[DFT-PBE] RbAgBr2 (space group P4/mmm) (remark: doubtful: the cell and its end members may not have kept one structure): mixing enthalpy with respect to Fm-3m RbBr and Fm-3m AgBr = 148.3 meV per atom